DFT results

Calculations on Al2Cu (P-3m1) (+1.2% biaxial strain in the (0001) plane) with PBEsol yield a density of states within about 0.2 eV of the Fermi level of 0.241 states/eV per atom and a mean Fermi velocity of 10.14 10⁵ m/s.
With Stillinger-Weber (force field), we obtain for rhombohedral ordered ZnS0.8Se0.2 (R3m) (under uniaxial strain of -0.75% in the [11-20] direction) a volume of 20 Å³ per atom.
Calculations on trigonal In3PAs2 (P3m1) (+3% equibiaxial strain in (0001)) with GFN1-xTB (tight binding) yield a volume of 28 Å³ per atom.
With rSCAN, we obtain for Nb (Im-3m) a density of states within about 0.2 eV of the Fermi level of 1.474 states/eV per atom and a mean Fermi velocity of 5.773 10⁵ m/s.
Calculations on Fe2ZrSi2 (I4/mmm) with PBEsol yield a resistivity times mean free path, ρλ (along c) of 9.275 10⁻¹⁶ Ω m².
With MACE-MPA-0 (machine-learned potential), we obtain for orthorhombic NaLaHf2O6 (Amm2) (remark: without LO-TO splitting) a top optical phonon of 786 cm⁻¹.
Calculations on monoclinic Hf4AgCu (C2/m) (under uniaxial strain of -2% in the [001] direction) with MACE-MPA-0 (machine-learned potential) yield a volume of 20 Å³ per atom.
With SevenNet-l3i5 (machine-learned potential), we obtain for monoclinic ZrMoSi4 (P2) (under uniaxial strain of -0.8% in the [001] direction) a volume of 15 Å³ per atom.